Computed values

compound  system  method  remark  Eth (thermochemical, 0 K) [eV]
gas-phase dissociative electron attachment e⁻ + SbEt3 → SbEt2 + C2H5⁻  -  PBE0-D3(BJ)//ωB97X-D3(BJ)  not checked against measurements  2.68
the gas-phase ion-pair formation e⁻ + AlBrI2 → AlI2⁺ + Br⁻ + e⁻  -  PBE0-D3(BJ)//ωB97X-D3(BJ)  not checked against measurements  8.04
gas-phase ion-pair formation e⁻ + ScH(NHMe)2 → Sc(NHMe)2⁺ + H⁻ + e⁻  -  B2GP-PLYP-D3(BJ)//ωB97X-D3(BJ)  not checked against measurements  8.11
gas-phase ion-pair formation e⁻ + SiHMe2Cl → SiMe2Cl⁺ + H⁻ + e⁻  -  ωB97M-V//ωB97X-D3(BJ)  not checked against measurements  9.81
gas-phase ion-pair formation e⁻ + BMe3 → BMe2⁺ + CH3⁻ + e⁻  -  CCSD(T)//ωB97X-D3(BJ)  not checked against measurements  10.42
gas-phase dissociative ionization e⁻ + GaMe2Et → GaMe2⁺ + C2H5 + 2 e⁻  -  CCSD(T)//ωB97X-D3(BJ)  not checked against measurements  9.03
reaction WOS(g) + e⁻ → WO(g) + S⁻(g)  -  r2SCAN-D4//ωB97X-D3(BJ)  not checked against measurements; a ground state's spin is unsure  3.27
Cu(OH)⁻ formation through loss of neutral OH in DEA to gaseous Cu(OH)2  -  B2GP-PLYP-D3(BJ)//ωB97X-D3(BJ)  not checked against measurements; the double hybrid and the other functionals disagree  1.35
dissociative electron attachment to gas-phase WF5Cl yielding WF4Cl⁻ + F  -  ωB97M-V//ωB97X-D3(BJ)  not checked against measurements  1.85
gas-phase dipolar dissociation e⁻ + P2H4 → PH2⁺ + PH2⁻ + e⁻  parent molecule: diphosphane  ωB97M-V//ωB97X-D3(BJ)  not checked against measurements  10.91
gas-phase DEA reaction e⁻ + AuH → Au + H⁻  -  r2SCAN-D4//ωB97X-D3(BJ)  not checked against measurements  2.55
gas-phase dissociative ionization e⁻ + AlMe2(NSi2H6) → AlMe2⁺ + NSi2H6 + 2 e⁻  -  B2GP-PLYP-D3(BJ)//ωB97X-D3(BJ)  not checked against measurements  11.13
ion-pair production in the gas phase (e + TiF(OH)3 → Ti(OH)3⁺ + F⁻ + e)  -  ωB97M-V//ωB97X-D3(BJ)  not checked against measurements  9.78
reaction AlF3(g) + e⁻ → AlF2(g) + F⁻(g)  -  B2GP-PLYP-D3(BJ)//ωB97X-D3(BJ)  not checked against measurements  3.23
gas-phase dissociative electron attachment e⁻ + TiCl3(StBu) → TiCl3 + StBu⁻  -  r2SCAN-D4//ωB97X-D3(BJ)  not checked against measurements  1.03
the gas-phase ion-pair formation e⁻ + SnH2F → SnHF⁺ + H⁻ + e⁻  -  CCSD(T)//ωB97X-D3(BJ)  not checked against measurements  10.20
gas-phase electron-impact dissociative ionization ZrCl2(NH2)2 + e⁻ → NH2⁺ + ZrCl2(NH2) + 2e⁻  -  CCSD(T)//ωB97X-D3(BJ)  not checked against measurements  15.37
the gas-phase ion-pair formation e⁻ + Fe(chd)(CO)2 → Fe(chd)(CO)⁻ + CO⁺ + e⁻  chd: 1,3-cyclohexadiene  r2SCAN-D4//ωB97X-D3(BJ)  not checked against measurements; the double hybrid and the other functionals disagree; a ground state's spin is unsure  14.67
dissociative electron attachment to gas-phase CrO2(OH) yielding CrO(OH)⁻ + O  -  r2SCAN-D4//ωB97X-D3(BJ)  not checked against measurements  4.18
the gas-phase dissociative ionization e⁻ + CF3COOH → CF3CO + OH⁺ + 2 e⁻  parent molecule: trifluoroacetic acid  r2SCAN-D4//ωB97X-D3(BJ)  -  17.56
the gas-phase dissociative ionization e⁻ + Al(NCO)3 → Al(NCO)2⁺ + NCO + 2 e⁻  -  r2SCAN-D4//ωB97X-D3(BJ)  not checked against measurements  12.86
gas-phase dissociative electron attachment e⁻ + YCl2(OiPr) → YCl(OiPr)⁻ + Cl  -  PBE0-D3(BJ)//ωB97X-D3(BJ)  not checked against measurements  4.22
the gas-phase dissociative ionization e⁻ + Ru(cod)(CO) → Ru(cod) + CO⁺ + 2 e⁻  cod: 1,5-cyclooctadiene  B2GP-PLYP-D3(BJ)//ωB97X-D3(BJ)  not checked against measurements  15.95
reaction SnHBr3(g) + e⁻ → SnHBr2(g) + Br⁻(g)  -  B2GP-PLYP-D3(BJ)//ωB97X-D3(BJ)  not checked against measurements  -0.09
gas-phase dissociative ionization e⁻ + MoCpBr → MoCp⁺ + Br + 2 e⁻  -  ωB97M-V//ωB97X-D3(BJ)  not checked against measurements  10.36
gas-phase dissociative ionization e⁻ + As(tBu)Cl2 → AsCl2 + tBu⁺ + 2 e⁻  -  ωB97M-V//ωB97X-D3(BJ)  not checked against measurements  9.09
gas-phase electron-impact dissociative ionization e + ClO3F → ClO3⁺ + F + 2e  -  r2SCAN-D4//ωB97X-D3(BJ)  not checked against measurements  13.70
gas-phase electron-impact dissociative ionization e + InCl2(OH2) → InCl(OH2)⁺ + Cl + 2e  -  PBE0-D3(BJ)//ωB97X-D3(BJ)  not checked against measurements  10.66
gas-phase dissociative ionization e⁻ + Mg(thd) → Mg + thd⁺ (rearranged) + 2 e⁻  thd: 2,2,6,6-tetramethyl-3,5-heptanedionato  r2SCAN-D4//ωB97X-D3(BJ)  not checked against measurements  9.71
gas-phase electron-impact dissociative ionization e + OsF6 → OsF5⁺ + F + 2e  -  r2SCAN-D4//ωB97X-D3(BJ)  not checked against measurements  14.69
dissociative ionization of gaseous CoF2 into CoF + F⁺ + 2 e⁻ by electron impact  -  PBE0-D3(BJ)//ωB97X-D3(BJ)  not checked against measurements; a ground state's spin is unsure  22.72
the gas-phase ion-pair formation e⁻ + CoCp(CO)(NH3) → CoCp(NH3)⁻ (as loosely held pieces) + CO⁺ + e⁻  -  B2GP-PLYP-D3(BJ)//ωB97X-D3(BJ)  not checked against measurements; the double hybrid and the other functionals disagree; a ground state's spin is unsure; spin-contaminated; a structure keeps a stray imaginary mode  15.08